Computed values

We ran transition-state theory on PBEsol on a single Rh adatom at an A step (with a square microfacet), with Sb in every second site of its edge, of Rh(111) (remark: the same calculation in r2SCAN+rVV10 missed its lab check on barriers; the adatom is metastable, as it's lower once it enters or rearranges the surface; the added element's arrangement is assumed; only a scale, as the barrier is under 3 kT) and found that its on-terrace surface-diffusion hopping rate per path at 400 °C is 1.5e+11 s⁻¹. We ran transition-state theory on r2SCAN+rVV10 on a single Ag adatom at a B step (with a triangular microfacet) of Cu(111) (remark: this method missed its lab check on barriers; only a scale, as the barrier is under 3 kT) and found that its on-terrace surface-diffusion hopping rate per path at 25 °C is 2.6e+11 s⁻¹, its on-terrace surface-diffusion hopping rate per path at 100 °C is 3.5e+11 s⁻¹, its on-terrace surface-diffusion hopping rate per path at 250 °C is 5e+11 s⁻¹ and its on-terrace surface-diffusion hopping rate per path at 400 °C is 6.1e+11 s⁻¹.